{"formula": "LiPb2BrCl4", "sg": "C2/m", "xc": "r2SCAN+rVV10", "nearest neighbours (Li–Cl) [Å]": 2.56, "nearest neighbours (Pb–Cl) [Å]": 2.85, "nearest neighbours (Pb–Br) [Å]": 3.10}
{"formula": "PdCu5Au6", "sg": "Cmmm, No. 65", "xc": "r2SCAN", "states at the Fermi level per eV per atom of its element (Pd 4d)": 0.28, "states at the Fermi level per eV per atom of its element (Cu 3d)": 0.10, "states at the Fermi level per eV per atom of its element (Au 5d)": 0.095}
{"formula": "Fr4KF5", "sg": "I4/m, No. 87", "xc": "r2SCAN", "hole mass (in the ab plane) [m_e]": 13, "hole mass (along c) [m_e]": 0.97}
{"formula": "SrCuAu4Sn2", "sg": "R-3m", "xc": "r2SCAN", "interband ε2 (3 eV)": 12, "interband ε2 (5 eV)": 4.5}